DFT results

DFT (r2SCAN) run on interstitial Sn in a-C:H (36 at.% H), charge state q = 0, arithmetic mean over cells (remark: the glass is a bond-switching model) finished: Bader charge of tin (Sn) at the beginning of the diffusion hop = 1.07 e, initial-state total magnetic moment for migration = 0.0 μ_B, distance from Sn to its nearest atom at the start of migration = 2.19 Å, glass strain energy at the initial minimum of the migration path = 3.06 eV
DFT (r2SCAN) run on NbB2 (P6/mmm, No. 191), tin atom occupying a niobium lattice site finished: Bader charge on Sn = 1.31 e, Sn magnetic moment = 0 μ_B, relaxation volume ΔV_rel = 5.3 Å3, d_min(Sn-B) = 2.49 Å, d_min(Sn-Nb) = 3.11 Å
DFT (r2SCAN) run on TiC (Fm-3m), Sn migration by the interstitial mechanism finished: Q_Bader(Sn), lowest-energy state = -0.01 e, μ(Sn) in the lowest-energy state = 0 μ_B, ground-state relaxation volume = 26.2 Å3, nearest tin-carbon separation in the lowest-energy state = 2.15 Å, nearest tin-titanium separation in the lowest-energy state = 2.42 Å
DFT (r2SCAN) run on PtAl2 (Fm-3m, No. 225), tin atom occupying a platinum lattice site finished: Bader charge on Sn = -2.41 e, Sn magnetic moment = 0 μ_B, relaxation volume ΔV_rel = 12.7 Å3, d_min(Sn-Al) = 2.76 Å
r²SCAN (VASP) run on BP (F-43m, No. 216), Sn replacing P at the coherent twin interface with (111) twin plane, rotation twin, q = -1 finished: net atomic charge of Sn from Bader analysis, site nearest the fault plane = 0.7 e, closest tin–boron contact at the position nearest the plane of the fault = 2.174 Å, Sn off-site displacement (site nearest the fault plane) = 0.01 Å, net atomic charge of Sn from Bader analysis, far from the fault = 0.7 e, distance from Sn to its nearest B neighbor in the bulk-like region far from the fault = 2.171 Å, off-center displacement of Sn far from the fault = 0.00 Å
DFT (r2SCAN) run on MoSi2 (I4/mmm, No. 139), decohesion at a (001) layer of tin atoms substituting for silicon, C11b-type structure, Sn coverage 2.44 nm⁻² (1 per 4 in-plane primitive cells), neutral supercell, cut across a 1.33 Å interplanar gap, both faces Si-terminated, Sn on the post-cleavage relaxed surface finished: Bader charge on Sn = 0.24 e, d_min(Sn-Mo) = 3.034 Å, z(Sn) − z(topmost host atom) = 0.71 Å